Simulation summary

[r2SCAN meta-GGA] hexagonal copper germanide in P6̄m2, hexagonal, neutral V_{Cu} (next to 12 Cu), 36-atom cell (remark: doubtful): density of states within about 0.4 eV of the Fermi level = 0.259 states/eV per atom
[DFT (PBE)] monoclinic PdCu₄Al₄Sn in Cm, monoclinic: density of states within about 0.4 eV of the Fermi level = 0.221 states/eV per atom
[DFT-LDA] trigonal In₂GaAs₂Sb in P3m1, trigonal, Zn_{Ga}, 1 in 4: density of states within about 0.4 eV of the Fermi level = 0.124 states/eV per atom
[r2SCAN meta-GGA] orthorhombic Au₃Cu₃Sn₂ in Amm2, orthorhombic: density of states within about 0.4 eV of the Fermi level = 0.274 states/eV per atom
[DFT (PBE)] Ta2NbN3 in P-62c: density of states within about 0.4 eV of the Fermi level = 0.112 states/eV per atom
[DFT (PBEsol)] B1 yttrium bismuthide, neutral Hᵢ, 32-atom cell: density of states within about 0.4 eV of the Fermi level = 0.192 states/eV per atom
[SCAN] trigonal NbSi₂C₃ in P3m1, trigonal: density of states within about 0.4 eV of the Fermi level = 0.334 states/eV per atom
[DFT (PBEsol)] Ta10NbV in C2/m: density of states within about 0.4 eV of the Fermi level = 1.311 states/eV per atom, energy of mixing from Ta5Nb and Ta5V in the P2/m structure = 2.099 meV/atom
[WC] CaPd2Si2 in I4/mmm, As substituting for Si, 1 in 10: density of states within about 0.4 eV of the Fermi level = 0.502 states/eV per atom
[r2SCAN+rVV10] trigonal ordered PtS₀.₅SeTe₀.₅ in P3m1, trigonal, Cl_{S}, 1 in 4: density of states within about 0.4 eV of the Fermi level = 0.286 states/eV per atom
[revPBE] hexagonal Mg₂In in P6̄2m, hexagonal: density of states within about 0.4 eV of the Fermi level = 0.382 states/eV per atom
[DFT (PBEsol)] niobium disulfide, freestanding sheet: density of states within about 0.4 eV of the Fermi level = 0.678 states/eV per atom, highest zone-centre vibration of the computed cell = 387.8 cm⁻¹
[r2SCAN+rVV10+SOC] hexagonal La₅Sb₃ in P6₃/mcm, hexagonal, neutral Laᵢ, 32-atom cell: density of states within about 0.4 eV of the Fermi level = 0.922 states/eV per atom
[optB88-vdW] orthorhombic ordered Hf₀.₇₅Zr₀.₂₅N in Pmmm, orthorhombic, C_{N} (site 1 of 3), 6.25% C: density of states within about 0.4 eV of the Fermi level = 0.289 states/eV per atom
[DFT (PBE)] trigonal Ga₃Al₃N₅P in P3m1, trigonal, Cd_{Ga} (site 2 of 3), 1 in 9: density of states within about 0.4 eV of the Fermi level = 0.034 states/eV per atom
[DFT (PBEsol)] CsCl-type ruthenium monosilicide, neutral V_{Si}, 32-atom cell: density of states within about 0.4 eV of the Fermi level = 0.278 states/eV per atom
[r2SCAN meta-GGA] GeSi2C2Sn in I-4m2, Bi substituting for Sn, 1 in 5: density of states within about 0.4 eV of the Fermi level = 0.142 states/eV per atom
[DFT (PBEsol)] LaSb2 in Cmce (remark: doubtful): density of states within about 0.4 eV of the Fermi level = 0.386 states/eV per atom
[RPBE] TaNb3O8 in Cmmm: density of states within about 0.4 eV of the Fermi level = 0.470 states/eV per atom
[DFT (PBE)] hexagonal molybdenum mononitride in P6₃/mmc, hexagonal: density of states within about 0.4 eV of the Fermi level = 0.400 states/eV per atom
[DFT-LDA] trigonal Hf₃Rh₃Si₂Ge in P3, trigonal: density of states within about 0.4 eV of the Fermi level = 0.574 states/eV per atom
[vdW-DF2] rock-salt nickel(II) oxide, F_{O}, 1 in 16 (remark: doubtful: the cells may be in different spin or electronic states, so their differences needn't come from the stated change): density of states within about 0.4 eV of the Fermi level = 0.484 states/eV per atom, spin polarisation near the Fermi level = -14.24 %, net spin moment of the cell = 28.6 μB, largest spin moment on one atom = 1.482 μB
[DFT (PBEsol)] trigonal TaNb₂Ru₉ in P3̄m1, trigonal: density of states within about 0.4 eV of the Fermi level = 1.099 states/eV per atom
[DFT-LDA] W2SnMoS6Se2, sheet: density of states within about 0.4 eV of the Fermi level = 0.389 states/eV per atom
[r2SCAN meta-GGA] Hf2CSn MAX phase in P63/mmc: density of states within about 0.4 eV of the Fermi level = 0.331 states/eV per atom
[DFT (PBE)] fcc hafnium, neutral V_{Hf}, 27-atom cell: density of states within about 0.4 eV of the Fermi level = 1.408 states/eV per atom
[DFT (PBEsol)] HfCoSi in Imm2, under -0.75% of biaxial strain in the (110) plane (on the ordered crystal's own axes) (remark: doubtful): density of states within about 0.4 eV of the Fermi level = 1.084 states/eV per atom, spin polarisation near the Fermi level = -19.54 %
[DFT (PBE)] L12 LaSn3 in Pm-3m (remark: doubtful): density of states within about 0.4 eV of the Fermi level = 0.564 states/eV per atom
[DFT (PBEsol)] monoclinic ordered InP₀.₂₅As₀.₂₅Sb₀.₅ in Cm, monoclinic, under +3% of biaxial strain in the (001) plane (on the ordered crystal's own axes): density of states within about 0.4 eV of the Fermi level = 0.081 states/eV per atom
[r2SCAN meta-GGA] monoclinic Mo₂RuN₃ in Cc, monoclinic, neutral V_{N} (next to 5 Mo and 1 Ru), 36-atom cell: density of states within about 0.4 eV of the Fermi level = 0.466 states/eV per atom
[DFT (PBEsol)] Zr2NbC2N in P-3m1, Ta substituting for Nb, 1 in 4: density of states within about 0.4 eV of the Fermi level = 0.274 states/eV per atom
[DFT (PBE)] orthorhombic LaBi₂ in Cmce, orthorhombic, Zr_{La}, 1 in 8: density of states within about 0.4 eV of the Fermi level = 0.410 states/eV per atom